Q: What does r2SCAN+D3(BJ) give for RbKNaTiOF5 (space group Imm2, #44)?
A: The hole mass (harmonic mean over directions) is 3.650 m_e and the highest zone-centre vibration of the computed cell is 887.1 cm⁻¹.

Task: estimate the GGA-PBEsol result for LiZrRhSn (space group F-43m, #216).
Answer: hole mass (harmonic mean over directions) 0.940 m_e, shear modulus (Hill average) 72.96 GPa, Young's modulus (Hill average) 186.1 GPa, elastic constant C11 203.1 GPa and elastic constant C12 105.4 GPa

Task: estimate the LDA (VWN) result for Zr2Ir2BiSb (space group P-4m2, #115).
Answer: hole mass (harmonic mean over directions) 0.273 m_e

Task: estimate the r2SCAN meta-GGA result for Rb2ZrI6 (space group Fm-3m) (remark: doubtful).
Answer: hole mass (harmonic mean over directions) 0.895 m_e

Q: What does TASK give for ordered PbS0.5Se0.5 (space group C2/m, #12) (remark: doubtful)?
A: The hole mass (harmonic mean over directions) is 0.172 m_e.

Task: estimate the DFT-LDA result for LiNbOsPb (space group F-43m).
Answer: hole mass (harmonic mean over directions) 0.474 m_e, shear modulus (Hill average) 60.29 GPa, Young's modulus (Hill average) 162.3 GPa, elastic constant C11 231.4 GPa and elastic constant C12 148.4 GPa

Q: What does optB88-vdW give for Mg3Hg2ZnS6 (space group P3m1, #156)?
A: The hole mass (harmonic mean over directions) is 0.332 m_e.

Q: What does TASK give for InSi2HS (space group P3m1, #156) (remark: doubtful)?
A: The hole mass (harmonic mean over directions) is 0.310 m_e.

Task: estimate the r2SCAN meta-GGA result for LaScO3 (space group P-6m2).
Answer: hole mass (harmonic mean over directions) 1.550 m_e

Q: What does DFT-LDA give for KRb3BrCl3F4 (space group Amm2)?
A: The hole mass (harmonic mean over directions) is 2.815 m_e.

Q: What does HSE06 hybrid DFT give for ordered In0.75Ga0.25Sb (space group P-4m2, #115) (remark: doubtful: the gap is so narrow that the bands may be inverted)?
A: The hole mass (harmonic mean over directions) is 0.044 m_e.

Q: What does GGA-PBEsol give for ZnPb2Br5Cl (space group Cm)?
A: The hole mass (harmonic mean over directions) is 0.937 m_e, the shear modulus (Hill average) is 7.79 GPa, the Young's modulus (Hill average) is 20.20 GPa, the Poisson's ratio (Hill average) is 0.296 and the longitudinal speed of sound in a polycrystal is 2.174 km/s.

Task: estimate the r2SCAN meta-GGA result for K2SnPbF6 (space group Pm, #6) (remark: doubtful).
Answer: hole mass (harmonic mean over directions) 2.465 m_e

Q: What does r2SCAN+D3(BJ) give for AuAlS2 (space group R-3m, #166)?
A: The hole mass (harmonic mean over directions) is 0.617 m_e.

Task: estimate the HSE06 hybrid DFT result for ordered GaP0.2As0.4Sb0.4 (space group R3m, #160) (remark: doubtful: the gap is so narrow that the bands may be inverted).
Answer: hole mass (harmonic mean over directions) 0.098 m_e

Task: estimate the mBEEF result for GaAlSb2 (space group I-42d).
Answer: hole mass (harmonic mean over directions) 0.138 m_e and energy relative to the P-4m2 structure -1.96 meV/atom

Task: estimate the HLE17 result for InAu2AsTe4 (space group P1, #1) (remark: doubtful).
Answer: hole mass (harmonic mean over directions) 0.458 m_e

Q: What does TM give for Fr2AgScBr2Cl4 (space group I4/mmm, #139)?
A: The hole mass (harmonic mean over directions) is 0.797 m_e.

Task: estimate the r2SCAN meta-GGA result for Fr2Ga2As2O (space group C2/m) (remark: doubtful).
Answer: hole mass (harmonic mean over directions) 1.738 m_e

Q: What does GGA-PBEsol give for BaCuYSe3 (space group P21/m) (remark: doubtful)?
A: The hole mass (harmonic mean over directions) is 0.735 m_e.

Q: What does r2SCAN+D3(BJ)-ATM give for BiSbV2O8 (space group P2, #3) (remark: doubtful)?
A: The hole mass (harmonic mean over directions) is 1.278 m_e.

Q: What does DFT-LDA give for Mg2Pb3S4Se (space group R3m, #160)?
A: The hole mass (harmonic mean over directions) is 0.647 m_e.

Q: What does GGA-PBEsol give for BiNbO4 (bismuth niobate) (space group Pbcn, #60)?
A: The hole mass (harmonic mean over directions) is 1.014 m_e.

Q: What does r2SCAN meta-GGA give for Sr2MgP2 (space group Cmc2_1, #36)?
A: The hole mass (harmonic mean over directions) is 0.647 m_e and the highest zone-centre vibration of the computed cell is 324.6 cm⁻¹.

Q: What does WC give for TlHCl2 (space group R-3m, #166)?
A: The hole mass (harmonic mean over directions) is 2.717 m_e.

Q: What does GGA-PBEsol give for Pb2GaNbO6 (space group P4/mmm, #123)?
A: The hole mass (harmonic mean over directions) is 0.461 m_e, the shear modulus (Hill average) is 92.63 GPa, the Young's modulus (Hill average) is 237.0 GPa, the elastic constant C11 is 327.6 GPa and the elastic constant C12 is 111.4 GPa.

Task: estimate the GGA-PBEsol result for ordered Cd0.375Zn0.625S0.75Se0.25 (space group P3m1, #156).
Answer: hole mass (harmonic mean over directions) 0.384 m_e, shear modulus (Hill average) 23.92 GPa, Young's modulus (Hill average) 64.08 GPa, elastic constant C11 98.58 GPa and elastic constant C12 50.39 GPa

Q: What does r2SCAN meta-GGA give for ordered FrBr0.75I0.25 (space group Cmmm, #65) (remark: doubtful)?
A: The hole mass (harmonic mean over directions) is 2.021 m_e.

Q: What does r2SCAN meta-GGA give for YSc2AlN4 (space group R3m, #160)?
A: The hole mass (harmonic mean over directions) is 0.422 m_e.

Q: What does r2SCAN meta-GGA give for SrGaAs (space group P3m1, #156)?
A: The hole mass (harmonic mean over directions) is 0.272 m_e.

Q: What does r2SCAN meta-GGA give for ScInN2 (space group R3m)?
A: The hole mass (harmonic mean over directions) is 0.915 m_e.

Q: What does HISS give for CuZnAlSe3 (space group Cm, #8) (remark: doubtful)?
A: The hole mass (harmonic mean over directions) is 0.750 m_e.